First-principles data

transition-state theory on optB88-vdW//r2SCAN+rVV10 predicts that the reaction Ru(tmm)(CO)3 → Ru(tmm)(CO)2* + CO* (Ru(tmm)(CO)3 = tricarbonyl(trimethylenemethane)ruthenium) at a full inhibitor layer of trimethoxy(propyl)silane (bound by Si(nPr)(OMe)3 → SiC6H15O3* + ½ H2; 1.9 per nm²), less one molecule per cell, on Ru (0001), bare (10 Pa gas pressure, 1.57 nm² cell) (remark: not checked against measurements; other bonds change too; with estimated vibrations) has a log10 of the reverse rate constant in s⁻¹ at 250 °C of 11.5 and a log10 of the reaction probability per impingement at T = 250 °C of 0.0.
DFT-HSE06 gives oxygen-vacancy–sulfur complex near the interface of an amorphous SiO₂ film on amorphous InGaZnO₄ (depth in a-InGaZnO₄ = 1.3 Å, relative to interface 1) (remark: one site in one model; the glass itself may hold the carrier; includes a wider rearrangement of the stack; this method missed its lab check) a thermodynamic charge-state transition energy (+4/+2) measured from the valence band top of amorphous InGaZnO₄ of 1.68 eV and a thermodynamic charge-state transition energy (+2/0) measured from the valence band top of amorphous InGaZnO₄ of 1.79 eV.
DFT-r2SCAN predicts that cadmium at a substitutional site (CdC) in diamond (C) (remark: the spin is unsure) has a local magnetic moment on the Cd atom in charge state +1, within its PAW sphere of 0.43 μ_B, a local magnetic moment on the Cd atom in charge state 0, within its PAW sphere of 0.29 μ_B and a local magnetic moment on the Cd atom in charge state -1, within its PAW sphere of 0.15 μ_B.
LAK on r2SCAN geometries gives an O atom (bonded to 2 In and 2 Zn; 3.47 Å from the defect) at an O vacancy (charge 0; the missing O was bonded to 2 In and 2 Zn; nearest metals Zn at 1.8 Å, In at 1.9 Å, Zn at 2.2 Å, In at 2.5 Å and In at 2.9 Å) in amorphous indium gallium zinc oxide with an atomic ratio of In:Ga:Zn = 2:1:2 (remark: such values missed their lab check; a learned potential made the glass; it may ionize in a larger cell; the sign means little, as η is near 1) an electric quadrupole coupling constant C_Q of the O-17 nucleus of -2.63 MHz.
LC-ωPBE-D3(BJ)/SMD//B3LYP-D4 gives neutral Si–O bond hydrolysis in Si(OH)₃–OSiH₃ (SiO₂ cluster model) in water (no further explicit waters, etchant at 1 mol/L, associative path) (remark: this method missed its lab check; the change with temperature is unreliable) a log₁₀(k_TST/s⁻¹) per bond (pure H₂O, 80 °C) of -9.2 and a log₁₀(k_TST/s⁻¹) per bond (pure H₂O, 160 °C) of -6.1.
DFT-r2SCAN gives an O atom (bonded to 3 Ga; 1.63 Å from the defect) at interstitial H (charge -1; as a hydroxyl; nearest metals Ga at 2.4 Å, Zn at 2.4 Å, Ga at 2.7 Å, Ga at 2.9 Å and Ga at 2.9 Å) in amorphous GaZnO_x (Ga/Zn = 2/1) (remark: such values missed their lab check; a learned potential made the glass; metals trap two of the electrons, and in HSE06 such forms are almost never as stable as charge +1; includes a lasting rearrangement of the glass) an electric quadrupole coupling constant C_Q of the O-17 nucleus of -2.30 MHz and an electric-field-gradient (EFG) asymmetry η of 0.81.
harmonic transition-state theory on RPBE//rev-vdW-DF2 predicts that the reaction TiI4* → TiI3* + I* on Si-terminated C54-TiSi2(111) precovered with 17.6 Ti per nm² (1.36 nm² cell) (remark: may be too fast, as any rise to the separated fragments isn't counted) has a log₁₀ of the surface reaction probability per collision from the gas phase at 300 °C of 0.0.
PBEsol ΔSCF on r2SCAN+rVV10 geometries gives a surface Mo atom (bonded to 2 H and 10 Mo, and to P of the adsorbate; 0.1 Å above the adsorbate-free surface's top heavy atom) beside intact adsorbed PH3 on bare (110)-oriented molybdenum surface (θ = 0.89 nm⁻²) (remark: its lab check passed, but had no case like this; at best metastable, as a reacted form is lower) an EB(Mo 3d5/2) (EF = 0, calibrated to one experimental line) of 227.70 eV and a molybdenum 3d5/2 core-electron binding energy shift (ΔCEBE) from the same level in the substrate of -0.19 eV.
RPBE predicts that an ordered alloy with Zn substituting for 1 of 16 Si atoms in Si (space group Fd3̄m, No. 227) (Si₁₅Zn (F4̄3m), uncharged cell) has a lattice constant a_avg expressed for the parent unit cell of 5.512 Å.
ωB97M-V//ωB97X-D3(BJ) predicts that the gas-phase dissociation SiH(NEt2)2⁻ → Si(NEt2)2 + H⁻ (remark: not checked against measurements) has a dissociation energy (T = 0 K) of 2.20 eV.
harmonic transition-state theory on r2SCAN+rVV10//rev-vdW-DF2 gives the reaction CH3C(CH2)CH2* → CH3C(CH)CH2* + H* on Al/Ir-terminated IrAl(110) (remark: the same calculation in rev-vdW-DF2 missed its lab check on barriers) a log10 kf(200 °C) in s⁻¹ of 7.3, a log10 kf(300 °C) in s⁻¹ of 8.4, a log10 kf(400 °C) in s⁻¹ of 9.2 and a log10 of the reverse rate coefficient in s⁻¹ per surface site at 300 °C, for unit coverages of the reacting species of 7.0.
r2SCAN ΔSCF gives an In atom (neighbours O at 1.97, 2.01, 2.07 and 2.20 Å; nearest metal Ga at 2.75 Å; 3.32 Å from the defect) at an O vacancy (charge +2; the missing O was bonded to 2 In and 1 Zn; nearest metals Zn at 2.8 Å, In at 2.9 Å, Zn at 3.2 Å, In at 3.3 Å and Ga at 3.6 Å) in low-density amorphous InGaZnO₄ (5.53 g/cm³) (remark: not checked against measurements; a learned potential made the glass; without the cell's charged background, about 0.2 eV higher per unit of positive charge) an indium 3d core-level binding energy minus its mean value in the film without defects of 0.20 eV.
r2SCAN molecular dynamics predicts that the recoil ejection of F from the surface of Si0.5Ge0.5(100)-(2×1), with one H on each dimer atom, then modified (added HF: 0.8 per nm²) (kick along the outward normal to the F atom, which has 1 F-Si bond to the surface and lies 0.76 Å below the highest atom, 1.22 nm² cell at 0 K, one trajectory after a recoil of 8.212 eV) has a F_restoring on F at t = 6 fs of 2.77 eV/Å, a F_restoring on F at t = 12.54 fs of 3.24 eV/Å, a F_restoring on F at t = 18.66 fs of 2.97 eV/Å, a F_restoring on F at t = 27.06 fs of 2.45 eV/Å, a F_restoring on F at t = 37.56 fs of 1.63 eV/Å and a F_restoring on F at t = 49.56 fs of 0.75 eV/Å.
rev-vdW-DF2 predicts that the reaction CH3CHCHC* → CH3CCHC* + H* on Ni(111) has a stretched C-H bond length in the TS geometry (bond breaking) of 1.64 Å, an imaginary frequency of the transition state (magnitude, rigid slab) of 920 cm-1, a Q_ads^TS (Bader, net) of -0.61 e and a zero-point energy contribution to the forward activation barrier of -0.15 eV.
harmonic transition-state theory on rev-vdW-DF2 gives the reaction Ir(MeCp)(cod)* → Ir(cyclo[CCH2CH2CHCHCH2CH2CH])(MeCp)* + H* on Ir(111) precovered with 1.2 (MeCp) per nm² (1.61 nm² cell, cod: 1,5-cyclooctadiene) (remark: this method missed its lab check on clean surfaces' barriers; the barrier may be too high, as the path starts above the reactants' lowest state; any barrier to entering the layer is left out; may be too fast, as any rise to the separated fragments isn't counted) a log10 of the unblocked reaction probability per gas-surface encounter at 300 °C (no blocking by the layer) of -1.4.
DFT-HSE06 gives interstitial Fe in alpha-Al2O3 (space group R-3c) (charge +1, spin 3/2, about Ci symmetry, nucleus: O with 4 Al at 1.88 to 2.04 Å and 1 Fe at 2.06 Å, 2.06 Å from the atom with the most spin, mean of 4 alike) an isotropic ¹⁷O HFCC of -12.9 MHz, a uniaxial hyperfine constant b of the oxygen-17 nucleus (A∥ = a + 2b) of -2.36 MHz, a ¹⁷O quadrupole coupling constant of 1.60 MHz, an EFG asymmetry (Vxx − Vyy)/Vzz of 0.45, a Voronoi spin population of the atom of 0.042 electrons and a spin-up minus spin-down s occupation in the atom's PAW sphere of 0.004 electrons.